First-principles data

Within HISS, MnPd5 [P-62m] (+4.5% shear strain between [1-100] and [11-20]) (remark: not the ground state) is found to have a magnetization M of 0.97 Bohr magnetons per atom.
C3NbTa2W [R3m] was studied in SCAN (remark: doubtful: it includes the strain energy of another functional's geometry), where its E_f equals -0.42 eV per atom.
Al2InN4Sc [I-4] was studied in LDA, where its volume equals 12.1 Å^3/atom.
Al6Ga3HfZr2 [Fmmm] was studied in MS2, where its DOS near EF (about ±0.4 eV) equals 0.322 states/eV per atom.